Relaxed structures from a DFT study of interstitial H near the interface of HfO2/SiO2 on Si(110)

They can include metastable forms and reference structures, such as a clean host or a free molecule. Learned potentials proposed many of the starting structures, and made any amorphous part.

A periodic cell (H5Hf34O130Si122, charge -1), relaxed in r2SCAN:
291
Lattice="10.8885 0 0 0 11.549 0 -0.6497 0.8591 35.8661" pbc="T T T"
Si 2.394 5.853 0.167
Si 6.755 3.953 0.333
Si 8.016 5.993 0.264
Si 1.18 7.91 0.316
Si 6.708 7.97 0.255
Si 2.542 9.866 0.261
Si 7.907 10.03 0.328
Si 6.497 0.368 0.518
Si 8.102 2.043 0.506
Si 2.58 2.125 0.464
Si 1.104 3.936 0.523
Si 1.218 0.22 0.579
Si 3.921 5.96 2.065
Si 5.293 7.904 2.171
Si 3.875 9.8 2.235
Si 5.34 4.064 2.252
Si 9.339 5.975 2.257
Si 10.723 7.914 2.276
Si 9.337 9.858 2.251
Si 5.176 0.204 2.393
Si 9.44 2.087 2.4
Si 3.917 2.174 2.377
Si 10.694 4.048 2.433
Si 10.781 0.166 2.493
Si 2.59 5.983 4.098
Si 6.607 7.88 4.142
Si 6.644 0.183 4.232
Si 7.976 2.131 4.226
Si 6.652 4.078 4.202
Si 8.01 5.993 4.195
Si 1.2 7.894 4.196
Si 2.535 9.831 4.202
Si 7.983 9.788 4.177
Si 2.514 2.119 4.266
Si 1.216 4.08 4.29
Si 1.159 0.183 4.435
Si 5.279 0.196 6.141
Si 3.942 2.141 6.131
Si 9.34 2.181 6.143
Si 5.29 4.066 6.122
Si 3.914 5.976 6.081
Si 9.361 5.986 6.134
Si 5.284 7.883 6.088
Si 10.743 7.881 6.13
Si 3.942 9.804 6.106
Si 9.333 9.758 6.105
Si 10.726 4.077 6.196
Si 10.545 0.191 6.414
H 9.576 11.732 7.826
Si 7.983 5.987 8.038
Si 6.61 7.897 8.029
Si 7.986 9.812 8.046
Si 1.313 0.195 8.052
Si 6.645 0.206 8.051
Si 2.613 2.143 8.068
Si 8.005 2.135 8.085
Si 1.213 4.044 8.127
Si 6.636 4.052 8.062
Si 2.577 5.963 8.059
Si 1.232 7.909 8.052
Si 2.623 9.81 8.061
Si 10.692 11.727 9.812
Si 9.419 5.996 9.9
Si 3.911 2.145 10.028
Si 9.413 2.123 9.995
Si 5.315 4.038 10.011
Si 3.913 5.932 10.033
Si -0.133 7.917 9.967
Si 5.255 7.876 9.956
Si 3.929 9.821 10.038
Si 9.361 9.813 9.963
Si 5.281 11.754 9.969
Si -0.161 4.071 10.064
Si 1.103 11.735 11.727
Si 2.369 2.162 11.85
Si 6.866 4.024 11.812
Si 8.103 5.999 11.803
Si 6.711 7.874 11.785
Si 1.253 7.875 11.876
Si 8.044 9.82 11.934
Si 6.684 11.773 11.851
Si 8.128 2.061 11.974
Si 2.547 5.944 11.991
Si 2.521 9.86 11.968
Si 1.037 4.07 12.121
Si 5.38 4.097 13.536
Si 5.165 0.441 13.604
Si 3.835 2.341 13.597
Si 5.383 8.006 13.679
Si 4.101 9.929 13.742
Si -0.111 11.71 13.7
Si 4.071 6.005 13.803
Si 9.298 6.001 13.81
Si -0.064 7.793 13.784
Si 9.495 9.694 13.837
Si 9.239 1.896 14.11
Si 10.458 3.992 14.15
O 1.251 11.836 14.688
H 5.87 0.712 14.861
H 8.306 6.219 14.903
O 6.352 8.329 14.975
O 3.288 2.774 15.138
O 5.636 3.952 15.215
O 0.85 7.822 15.196
O 3.503 5.475 15.302
O 8.761 9.343 15.291
O 8.254 1.478 15.408
O 3.856 9.731 15.38
O 0.27 4.229 15.668
Si 4.106 4.029 15.842
Si 7.28 9.229 15.93
O 6.843 10.786 16.127
Si 1.251 11.537 16.259
O 0.421 10.158 16.44
Si 7.615 0.586 16.62
Si 0.93 8.627 16.582
Si 3.449 9.922 16.905
O 0.499 1.164 17.013
O 2.691 11.358 16.968
Si -0.116 4.507 17.198
O 2.426 8.686 17.208
O 4.047 3.923 17.441
O 9.421 5.399 17.362
O 7.203 8.492 17.358
O 6.534 1.419 17.529
O -0.036 8.004 17.695
O 8.784 11.655 17.65
O 1.076 5.252 18.014
O 10.417 3.182 18.055
O 4.54 9.93 18.109
Si 0.475 1.936 18.404
O 7.06 5.882 18.649
Si 8.652 5.761 18.713
O 1.936 2.319 19.015
Si 6.517 1.804 19.109
O 8.987 7.336 19.178
Hf 6.858 7.941 19.177
Si 10.489 8.004 19.245
Hf 3.652 3.718 19.346
O 7.315 3.166 19.351
Hf 9.125 11.138 19.496
O -0.107 1.019 19.649
Si 1.259 5.548 19.618
O 4.776 7.907 19.668
Si 4.229 9.485 19.657
O 5.007 2.061 19.754
O 2.845 5.588 19.86
O 7.717 9.625 19.893
O 7.26 0.615 19.979
O 0.589 6.985 20.014
O 10.386 9.447 19.975
O 9.006 4.991 20.097
O 2.732 9.801 20.126
O 0.589 4.368 20.494
O 5.027 4.779 20.503
Hf 7.004 4.556 20.728
O 5.226 10.124 20.758
O 6.703 6.721 21.019
Hf 1.614 1.476 21.072
O 2.999 2.965 21.146
Hf 4.488 6.638 21.411
O 9.039 11.298 21.541
Hf 6.914 10.767 21.609
O 3.18 12.035 21.784
Hf 10.101 4.666 21.93
Hf 4.594 2.111 21.98
O 3.088 7.967 22.018
O 0.727 11.207 21.994
O 6.394 3.064 22.064
O 9.547 7.448 22.096
Hf 2.491 10.002 22.135
Hf 9.994 9.436 22.233
O 8.077 5.027 22.539
O 7.798 9.216 22.608
O 5.659 12.013 22.63
O 9.45 2.878 22.686
O 1.018 2.169 22.831
O 3.401 5.578 22.801
Hf 7.733 7.129 22.814
O 0.948 8.787 22.946
O 0.521 5.554 23.004
O 5.604 7.409 23.105
Hf 10.142 0.882 23.228
Hf 1.785 6.987 23.455
O 3.758 2.891 23.73
Hf 7.583 2.917 23.749
O 3.784 10.027 23.756
O 8.235 0.98 23.891
O 9.799 10.496 23.897
O 5.978 4.69 24.447
Hf 4.012 4.833 24.536
Hf 4.877 8.499 24.621
O 6.286 10.134 24.627
Hf 4.969 11.685 24.578
Hf 1.906 2.297 24.747
O 6.052 1.882 24.794
O 8.335 6.735 24.756
O 3.329 7.134 24.837
O 0.186 1.152 25.012
O 3.127 0.771 25.261
O 2.075 4.28 25.271
O 0.684 6.816 25.365
Hf 8.277 10.547 25.403
O 7.96 3.527 25.648
Hf 7.148 5.455 26.015
O 5.864 7.092 26
O 9.712 9.223 26.004
Hf 9.796 7.344 26.124
O 8.871 12.036 26.484
O 3.888 5.421 26.648
O 4.508 9.247 26.602
O 5.27 11.816 26.639
Hf 6.444 2.351 26.74
Hf 1.744 5.679 26.806
O 1.595 2.053 26.89
O 7.368 9.835 27.066
Hf -0.108 12.074 27.05
O 4.397 2.574 27.178
O 8.574 6.146 27.333
Hf 3.254 0.801 27.418
O 6.228 4.283 27.404
O 1.737 10.844 27.378
Hf 4.456 7.346 27.461
O 0.138 4.67 27.565
O 2.443 7.552 27.608
Hf 5.73 10.211 27.926
O -0.127 7.418 27.988
Hf 1.115 9.047 28.265
Hf 4.394 4.184 28.422
O 6.805 1.661 28.524
O -0.438 1.761 28.486
O 2.454 4.559 28.476
O -0.512 10.457 28.464
Hf 1.032 3.046 28.712
O 5.357 8.505 28.94
Hf 9.765 5.677 28.983
O 4.895 6.063 29.028
O 4.296 11.445 29.019
O 2.631 1.836 29.266
O 8.019 11.298 29.636
O 8.247 4.625 29.729
Si 9.484 10.635 29.817
Si 7.301 1.166 29.968
O 0.188 4.351 30.128
O 1.725 8.979 30.074
O 4.685 3.297 30.305
O 9.166 9.16 30.292
Hf 4.101 1.146 30.605
O 8.34 2.194 30.626
O 9.74 6.746 30.646
Hf 5.347 7.213 30.643
O 6.028 0.914 30.922
O -0.499 11.466 30.859
O 7.215 7.519 31.048
Si 8.167 3.744 31.075
Si 8.774 7.901 31.203
O 3.982 8.404 31.364
Si 2.386 8.484 31.49
O 0.417 2.305 31.596
Si 0.05 3.892 31.699
Si 5.182 4.038 31.717
O 4.814 5.586 31.709
O 6.782 3.9 31.882
O 1.795 7.026 31.875
Si -0.235 0.89 32.11
O 9.389 4.082 32.108
O 3.285 11.754 32.112
O 1.108 4.648 32.651
O 9 8.361 32.735
O 1.981 9.497 32.669
O 4.411 3.076 32.795
O 9.28 1.12 32.918
Si 2.27 11.017 33.141
O 0.853 11.781 33.084
Si 1.284 6.194 33.16
O -0.191 6.627 33.618
Si 9.582 7.69 34.069
Si 4.349 3.039 34.437
O 2.268 6.417 34.444
Si 8.959 1.148 34.499
O 2.741 10.948 34.695
O 8.138 2.492 34.899
O 2.804 3.05 34.91
O 5.117 4.395 34.915
O 8.417 6.894 34.853
H 5.161 8.803 34.923
O 8.168 11.325 34.869
O 5.038 1.673 34.981
O -0.621 8.839 34.976
O -0.512 1.24 35.229
H -0.487 4.624 35.245

A periodic cell (H5Hf34O130Si122, charge -1), relaxed in r2SCAN:
291
Lattice="10.8885 0 0 0 11.549 0 -0.6497 0.8591 35.8661" pbc="T T T"
Si 2.408 5.857 0.172
Si 6.763 3.96 0.336
Si 8.026 5.997 0.271
Si 1.187 7.913 0.319
Si 6.719 7.975 0.257
Si 2.55 9.87 0.254
Si 7.916 10.036 0.339
Si 6.505 0.374 0.52
Si 8.107 2.049 0.511
Si 2.595 2.136 0.466
Si 1.115 3.942 0.532
Si 1.232 0.233 0.554
Si 3.932 5.966 2.078
Si 5.312 7.911 2.18
Si 3.893 9.804 2.226
Si 5.361 4.071 2.264
Si 9.343 5.979 2.266
Si 10.728 7.919 2.28
Si 9.333 9.856 2.27
Si 5.192 0.208 2.401
Si 10.772 0.173 2.446
Si 9.437 2.098 2.412
Si 3.939 2.182 2.373
Si 10.699 4.054 2.438
Si 2.589 5.989 4.109
Si 6.649 0.188 4.249
Si 6.667 4.078 4.22
Si 8.018 6 4.206
Si 1.193 7.896 4.208
Si 6.624 7.893 4.159
Si 2.566 9.805 4.198
Si 8.003 9.806 4.218
Si 1.232 0.189 4.317
Si 7.994 2.126 4.261
Si 2.543 2.154 4.263
Si 1.21 4.089 4.302
Si 3.946 2.147 6.147
Si 5.29 4.074 6.128
Si 3.909 5.981 6.09
Si 9.363 5.992 6.146
Si 5.284 7.884 6.093
Si 3.946 9.807 6.121
Si 5.282 0.201 6.157
Si 10.716 0.198 6.202
Si 9.371 2.135 6.186
Si 10.723 4.071 6.216
Si 10.741 7.899 6.151
Si 9.365 9.816 6.156
Si 1.298 0.196 8.014
Si 7.978 5.989 8.046
Si 6.612 7.904 8.027
Si 6.638 0.209 8.076
Si 2.602 2.142 8.075
Si 8.01 2.129 8.114
Si 1.209 4.048 8.144
Si 6.639 4.049 8.058
Si 2.574 5.966 8.07
Si 1.229 7.912 8.07
Si 2.615 9.816 8.07
Si 7.985 9.821 8.078
H 9.528 0.212 8.231
Si 10.52 11.732 9.626
Si 9.41 5.999 9.909
Si 3.894 2.143 10.041
Si 9.385 2.173 10.043
Si 5.309 4.031 10.008
Si 3.916 5.932 10.037
Si -0.138 7.909 9.987
Si 5.25 7.884 9.955
Si 9.329 9.768 10.011
Si 5.265 11.755 9.986
Si -0.165 4.088 10.084
Si 3.914 9.824 10.052
Si 1.021 11.727 11.618
Si 2.329 2.13 11.844
Si 6.845 4.025 11.821
Si 8.088 5.995 11.81
Si 6.691 7.867 11.793
Si 1.255 7.875 11.884
Si 6.67 11.773 11.867
Si 8.103 2.069 12.003
Si 2.548 5.945 11.995
Si 8.016 9.809 11.966
Si 2.48 9.886 11.965
Si 1.042 4.07 12.128
Si 5.35 4.095 13.534
Si 5.141 0.442 13.613
Si 3.802 2.337 13.587
Si 5.362 8.007 13.682
Si 4.075 9.929 13.733
Si -0.109 11.708 13.656
Si 4.057 6.007 13.816
Si 9.29 5.996 13.813
Si -0.073 7.789 13.784
Si 9.49 9.695 13.843
Si 9.241 1.89 14.11
Si 10.455 3.989 14.149
O 1.244 11.84 14.659
H 5.836 0.71 14.878
H 8.3 6.214 14.909
O 6.346 8.338 14.965
O 3.257 2.77 15.131
O 5.61 3.937 15.212
O 0.839 7.815 15.197
O 3.483 5.47 15.31
O 8.763 9.342 15.302
O 8.257 1.474 15.41
O 3.84 9.718 15.374
O 0.267 4.227 15.668
Si 4.081 4.019 15.838
Si 7.274 9.23 15.926
O 6.839 10.786 16.125
Si 1.244 11.543 16.23
O 0.416 10.164 16.417
Si 7.613 0.585 16.618
Si 0.918 8.633 16.575
Si 3.435 9.925 16.897
O 2.682 11.364 16.945
O 0.495 1.168 16.995
Si -0.118 4.505 17.196
O 2.41 8.693 17.211
O 4.029 3.91 17.437
O 9.419 5.397 17.363
O 7.189 8.489 17.353
O 6.531 1.418 17.527
O 8.781 11.652 17.65
O -0.053 8.017 17.689
O 1.075 5.252 18.012
O 10.418 3.18 18.055
O 4.525 9.935 18.103
Si 0.473 1.929 18.393
O 7.056 5.879 18.648
Si 8.649 5.759 18.712
O 1.933 2.312 19.012
Si 6.513 1.802 19.106
O 8.981 7.334 19.177
Hf 6.853 7.938 19.171
Si 10.482 8.006 19.24
O 7.312 3.163 19.349
Hf 3.644 3.715 19.342
Hf 9.122 11.137 19.494
O -0.108 1.01 19.638
Si 1.256 5.552 19.614
Si 4.221 9.486 19.649
O 4.771 7.908 19.662
O 5.003 2.059 19.751
O 2.843 5.59 19.859
O 7.71 9.623 19.889
O 7.255 0.613 19.977
O 0.586 6.989 20.005
O 10.378 9.446 19.977
O 9.002 4.99 20.097
O 2.724 9.798 20.124
O 0.587 4.373 20.492
O 5.022 4.774 20.5
Hf 6.999 4.553 20.725
O 5.218 10.125 20.751
O 6.695 6.718 21.017
Hf 1.61 1.47 21.066
O 2.993 2.961 21.143
Hf 4.482 6.634 21.403
O 9.033 11.296 21.54
Hf 6.908 10.762 21.601
O 3.176 12.032 21.78
Hf 10.097 4.667 21.927
Hf 4.59 2.107 21.972
O 3.084 7.964 22.017
O 0.723 11.203 21.991
O 6.39 3.061 22.061
O 9.542 7.443 22.094
Hf 2.486 9.999 22.131
Hf 9.989 9.432 22.23
O 8.073 5.024 22.538
O 7.794 9.212 22.604
O 5.657 12.011 22.626
O 9.447 2.876 22.681
O 1.015 2.165 22.826
O 3.399 5.576 22.798
Hf 7.727 7.126 22.811
O 0.943 8.784 22.944
O 0.518 5.553 23.004
O 5.6 7.406 23.103
Hf 10.138 0.88 23.224
Hf 1.783 6.984 23.452
O 3.756 2.889 23.725
Hf 7.581 2.916 23.746
O 3.782 10.025 23.753
O 8.234 0.98 23.893
O 9.795 10.493 23.894
O 5.978 4.688 24.445
Hf 4.011 4.829 24.53
Hf 4.874 8.497 24.616
O 6.283 10.132 24.626
Hf 4.968 11.684 24.573
Hf 1.904 2.295 24.739
O 6.05 1.881 24.792
O 8.333 6.734 24.754
O 3.326 7.131 24.837
O 0.185 1.149 25.009
O 3.126 0.769 25.257
O 2.075 4.277 25.268
O 0.682 6.814 25.365
Hf 8.275 10.548 25.399
O 7.959 3.526 25.646
Hf 7.148 5.453 26.013
O 5.863 7.09 25.998
O 9.71 9.223 26.002
Hf 9.794 7.344 26.122
O 8.87 12.035 26.484
O 3.889 5.417 26.645
O 4.505 9.244 26.6
O 5.267 11.814 26.635
Hf 6.445 2.349 26.736
Hf 1.746 5.677 26.801
O 1.595 2.052 26.885
Hf -0.109 12.072 27.047
O 7.367 9.836 27.064
O 4.398 2.572 27.176
O 8.575 6.144 27.333
Hf 3.253 0.8 27.412
O 6.229 4.281 27.403
O 1.737 10.842 27.376
Hf 4.456 7.343 27.457
O 0.138 4.671 27.564
O 2.442 7.549 27.607
Hf 5.727 10.208 27.92
O -0.13 7.421 27.988
Hf 1.116 9.045 28.264
Hf 4.394 4.181 28.418
O 6.805 1.657 28.521
O -0.436 1.76 28.483
O 2.455 4.558 28.473
O -0.511 10.454 28.462
Hf 1.033 3.046 28.706
O 5.359 8.502 28.935
Hf 9.768 5.677 28.981
O 4.897 6.061 29.025
O 4.295 11.443 29.015
O 2.632 1.837 29.262
O 8.022 11.297 29.636
O 8.25 4.627 29.729
Si 9.488 10.635 29.816
Si 7.303 1.165 29.965
O 0.19 4.346 30.129
O 1.728 8.974 30.074
O 4.686 3.296 30.305
O 9.174 9.163 30.301
Hf 4.102 1.145 30.597
O 8.341 2.194 30.623
O 9.745 6.746 30.647
Hf 5.353 7.212 30.637
O 6.029 0.913 30.918
O -0.495 11.472 30.853
O 7.22 7.52 31.046
Si 8.17 3.743 31.074
Si 8.779 7.9 31.205
O 3.987 8.402 31.36
Si 2.392 8.479 31.487
O 0.42 2.303 31.608
Si 0.053 3.89 31.7
Si 5.187 4.039 31.714
O 4.819 5.587 31.706
O 6.785 3.899 31.881
O 1.803 7.022 31.878
Si -0.235 0.887 32.109
O 9.391 4.08 32.109
O 3.284 11.756 32.107
O 1.112 4.647 32.653
O 9.002 8.355 32.739
O 1.99 9.491 32.668
O 4.418 3.081 32.799
O 9.274 1.112 32.914
Si 2.272 11.013 33.134
O 0.85 11.768 33.081
Si 1.292 6.192 33.162
O -0.183 6.626 33.623
Si 9.59 7.688 34.072
Si 4.357 3.048 34.438
O 2.275 6.416 34.449
Si 8.973 1.158 34.498
O 2.747 10.947 34.689
O 8.146 2.497 34.905
O 2.813 3.063 34.911
O 5.125 4.402 34.92
O 8.428 6.892 34.862
H 5.169 8.808 34.928
O 8.203 11.332 34.899
O 5.042 1.681 34.987
O -0.612 8.838 34.978
O -0.483 1.279 35.196
H -0.474 4.629 35.252

A periodic cell (H5Hf34O130Si122, charge -1), relaxed in r2SCAN:
291
Lattice="10.8885 0 0 0 11.549 0 -0.6497 0.8591 35.8661" pbc="T T T"
Si 2.398 5.855 0.168
Si 2.537 9.864 0.249
Si 6.748 3.955 0.329
Si 8.011 5.993 0.263
Si 1.173 7.908 0.317
Si 6.704 7.97 0.251
Si 7.901 10.031 0.329
Si 1.221 0.227 0.549
Si 6.491 0.37 0.511
Si 8.095 2.045 0.496
Si 2.581 2.132 0.457
Si 1.104 3.939 0.523
Si 3.92 5.962 2.074
Si 5.298 7.907 2.176
Si 3.878 9.8 2.219
Si 5.347 4.066 2.259
Si 9.328 5.97 2.258
Si 10.712 7.91 2.276
Si 9.322 9.851 2.26
Si 5.176 0.203 2.39
Si 10.758 0.169 2.442
Si 9.425 2.095 2.393
Si 3.923 2.176 2.367
Si 10.689 4.048 2.429
Si 2.58 5.986 4.106
Si 6.621 7.888 4.149
Si 6.637 0.186 4.231
Si 7.992 2.113 4.244
Si 6.658 4.061 4.212
Si 8.004 5.988 4.199
Si 1.177 7.888 4.203
Si 2.554 9.791 4.193
Si 7.991 9.807 4.206
Si 1.231 0.184 4.306
Si 2.532 2.157 4.264
Si 1.192 4.09 4.3
Si 5.264 0.19 6.132
Si 5.273 4.067 6.117
Si 3.912 5.986 6.081
Si 9.359 5.988 6.132
Si 5.29 7.886 6.086
Si 3.937 9.798 6.111
Si 9.36 9.812 6.141
Si 10.715 0.198 6.174
Si 3.925 2.135 6.157
Si 9.358 2.134 6.189
Si 10.717 4.069 6.222
Si 10.739 7.893 6.154
Si 7.992 5.975 8.046
Si 6.615 7.885 8.029
Si 1.24 11.718 8.034
Si 6.599 0.192 8.059
Si 2.565 2.125 8.081
Si 7.93 2.124 8.06
Si 1.201 4.046 8.146
Si 6.61 4.057 8.053
Si 2.588 5.949 8.059
Si 1.243 7.893 8.062
Si 2.601 9.81 8.056
Si 7.973 9.811 8.065
H 10.5 2.235 8.294
Si 9.617 2.15 9.699
Si 9.414 6.015 9.925
Si -0.16 11.672 9.879
Si 3.904 2.14 10.02
Si 5.321 4.03 10.023
Si 3.924 5.932 10.033
Si -0.132 7.924 9.968
Si 5.254 7.886 9.96
Si 3.918 9.827 10.038
Si 9.352 9.805 9.985
Si 5.278 11.753 9.999
Si -0.121 4.141 10.108
Si 6.9 3.977 11.807
Si 8.08 5.991 11.812
Si 6.704 7.878 11.791
Si 1.127 11.734 11.769
Si 6.726 11.816 11.849
Si 8.246 2.054 11.889
Si 2.375 2.174 11.853
Si 1.251 7.874 11.882
Si 8.03 9.828 11.944
Si 2.562 5.95 11.998
Si 2.528 9.851 11.979
Si 1.05 4.084 12.162
Si 5.403 4.088 13.526
Si 5.187 0.444 13.591
Si 3.849 2.337 13.596
Si 5.383 8.006 13.687
Si 4.116 9.937 13.746
Si -0.136 11.734 13.71
Si 4.093 5.999 13.803
Si 9.294 5.995 13.809
Si -0.072 7.79 13.788
Si 9.497 9.699 13.837
Si 9.189 1.907 14.088
Si 10.451 3.981 14.153
O 1.232 11.859 14.695
H 5.881 0.715 14.855
H 8.311 6.216 14.909
O 6.357 8.326 14.98
O 3.303 2.767 15.137
O 5.652 3.943 15.209
O 0.845 7.814 15.199
O 3.521 5.468 15.3
O 8.761 9.351 15.292
O 8.251 1.483 15.427
O 3.869 9.749 15.386
O 0.26 4.22 15.675
Si 4.123 4.022 15.838
Si 7.281 9.232 15.932
O 6.837 10.785 16.133
Si 1.241 11.541 16.262
O 0.42 10.155 16.431
Si 7.608 0.587 16.626
Si 0.931 8.627 16.579
Si 3.448 9.933 16.906
O 0.482 1.154 17.031
O 2.681 11.364 16.97
Si -0.122 4.504 17.201
O 2.429 8.69 17.201
O 4.059 3.918 17.439
O 9.418 5.402 17.366
O 7.205 8.496 17.362
O 6.523 1.413 17.539
O -0.032 8.008 17.699
O 8.773 11.649 17.662
O 1.073 5.249 18.017
O 10.41 3.183 18.065
O 4.535 9.94 18.115
Si 0.465 1.938 18.413
Si 8.65 5.764 18.716
O 7.058 5.883 18.654
O 1.931 2.32 19.017
Si 6.513 1.802 19.116
O 8.986 7.338 19.179
Hf 6.856 7.942 19.177
Si 10.489 8.005 19.247
Hf 3.648 3.718 19.34
O 7.312 3.163 19.356
Hf 9.122 11.139 19.503
Si 1.255 5.548 19.619
O -0.115 1.025 19.662
O 4.773 7.91 19.667
Si 4.225 9.488 19.659
O 5.002 2.061 19.759
O 2.843 5.588 19.86
O 7.712 9.624 19.904
O 7.255 0.615 19.99
O 0.586 6.984 20.017
O 10.383 9.447 19.981
O 9.003 4.993 20.101
O 2.726 9.801 20.127
O 0.587 4.368 20.499
O 5.024 4.779 20.501
Hf 7 4.557 20.728
O 5.218 10.124 20.767
O 6.697 6.722 21.022
Hf 1.611 1.48 21.074
O 2.995 2.968 21.146
Hf 4.483 6.637 21.407
O 9.034 11.296 21.549
Hf 6.909 10.765 21.614
O 3.176 12.037 21.786
Hf 10.097 4.666 21.932
Hf 4.59 2.112 21.976
O 3.084 7.967 22.02
O 0.724 11.208 21.998
O 6.389 3.066 22.066
O 9.541 7.447 22.099
Hf 2.486 10.004 22.135
Hf 9.989 9.435 22.238
O 8.073 5.026 22.541
O 7.796 9.216 22.62
O 5.655 12.016 22.631
O 9.444 2.877 22.687
O 1.013 2.173 22.832
O 3.398 5.578 22.8
Hf 7.728 7.128 22.816
O 0.944 8.787 22.947
O 0.516 5.555 23.007
O 5.599 7.408 23.107
Hf 10.138 0.882 23.227
Hf 1.782 6.987 23.454
O 3.754 2.892 23.731
Hf 7.579 2.916 23.75
O 3.779 10.028 23.757
O 8.23 0.978 23.893
O 9.8 10.497 23.902
O 5.975 4.69 24.449
Hf 4.009 4.833 24.533
Hf 4.872 8.5 24.618
O 6.279 10.136 24.628
Hf 4.962 11.687 24.576
Hf 1.902 2.3 24.744
O 6.048 1.882 24.797
O 8.332 6.73 24.758
O 3.325 7.133 24.839
O 0.182 1.155 25.013
O 3.121 0.772 25.26
O 2.072 4.282 25.271
O 0.681 6.817 25.366
Hf 8.272 10.549 25.399
O 7.956 3.526 25.65
Hf 7.145 5.454 26.016
O 5.861 7.093 26
O 9.701 9.22 26.004
Hf 9.791 7.342 26.124
O 8.867 12.037 26.484
O 3.886 5.42 26.648
O 4.503 9.246 26.601
O 5.26 11.816 26.638
Hf 6.442 2.349 26.74
Hf 1.742 5.682 26.804
O 1.592 2.056 26.889
Hf -0.113 12.076 27.048
O 7.363 9.842 27.067
O 4.394 2.574 27.179
O 8.57 6.146 27.336
Hf 3.249 0.802 27.415
O 6.227 4.281 27.407
O 1.733 10.845 27.376
Hf 4.454 7.347 27.459
O 0.134 4.672 27.565
O 2.44 7.553 27.607
Hf 5.724 10.212 27.922
O -0.131 7.419 27.989
Hf 1.112 9.046 28.262
Hf 4.39 4.185 28.418
O 6.802 1.649 28.522
O -0.441 1.762 28.485
O 2.45 4.562 28.477
O -0.515 10.456 28.46
Hf 1.03 3.048 28.707
O 5.353 8.506 28.938
Hf 9.764 5.677 28.982
O 4.894 6.064 29.026
O 4.29 11.445 29.019
O 2.627 1.839 29.266
O 8.02 11.295 29.646
O 8.244 4.627 29.73
Si 9.487 10.634 29.816
Si 7.299 1.163 29.968
O 0.184 4.346 30.13
O 1.724 8.977 30.072
O 4.685 3.298 30.302
O 9.178 9.159 30.297
Hf 4.098 1.147 30.6
O 8.336 2.195 30.624
O 9.74 6.743 30.649
Hf 5.347 7.215 30.638
O 6.024 0.914 30.922
O -0.491 11.468 30.853
O 7.216 7.523 31.043
Si 8.164 3.744 31.075
Si 8.775 7.9 31.202
O 3.98 8.402 31.364
Si 2.384 8.481 31.486
O 0.415 2.303 31.609
Si 0.047 3.89 31.701
Si 5.182 4.04 31.712
O 4.814 5.588 31.706
O 6.78 3.899 31.883
O 1.793 7.024 31.875
Si -0.237 0.886 32.108
O 9.385 4.079 32.11
O 3.279 11.756 32.108
O 1.105 4.648 32.653
O 8.996 8.357 32.736
O 1.978 9.493 32.665
O 4.408 3.079 32.791
O 9.269 1.105 32.908
Si 2.266 11.013 33.134
O 0.847 11.773 33.087
Si 1.283 6.193 33.159
O -0.191 6.627 33.624
Si 9.578 7.687 34.069
Si 4.344 3.043 34.43
O 2.268 6.418 34.445
Si 8.955 1.151 34.49
O 2.741 10.941 34.689
O 8.126 2.491 34.887
O 2.8 3.056 34.903
O 5.109 4.398 34.914
O 8.414 6.891 34.855
H 5.153 8.805 34.923
O 8.181 11.326 34.885
O 5.03 1.676 34.977
O -0.627 8.836 34.979
O -0.51 1.268 35.205
H -0.483 4.629 35.241
